First-principles data

When hydrogen trapped by the tantalum vacancy in Ta₂N [P3̄1m, trigonal] (H adjacent to 3 Ta and 1 N) is calculated with PBEsol on rescaled r2SCAN geometries (remark: not checked against measurements), the binding energy of interstitial hydrogen to the vacancy excluding ZPE (positive for attraction) is 0.60 eV and the H–vacancy binding energy (relative to interstitial H, positive for attraction, with r2SCAN ZPE correction) is 0.52 eV.